{"compound": "Cd4OSSe2", "space_group": "Pc", "method": "BEEF-vdW", "mixing energy relative to Cd4OS3 and Cd4OSe3 in the Pmn21 structure [meV per atom]": 0.344}